Calculated properties

- amorphous-phase AlOF, top Al atom (originally bonded to 4 F and 2 O) carrying 2 CH3 (the surface has 2 F fewer), on a reconstructed surface, cell area 1.39 nm²: r2SCAN+rVV10 (remark: a state may be metastable; one site of one small amorphous model) Bader charge of the Al atom 2.51 e, summed ligand Bader charge -1.53 e, Al atom outward displacement 0.09 angstrom, length of the shortest bond between Al and a surface atom 1.82 angstrom, remaining back-bond count of the Al atom to the surface 3
- monoclinic gallium sesquioxide, Mg(Ga)-V(O) pair, charge +1, on the O site with 4 Ga at 1.87 to 2.08 Å and the Ga site with 6 O at 1.94 to 2.08 Å, atom: O with 2 Ga at 1.81 Å and 1 Mg at 1.91 Å, 1.9 Å from the defect: r2SCAN meta-GGA O Bader charge q (ground state) -1.35 e, O Bader charge variation ΔQ with respect to the perfect lattice -0.05 e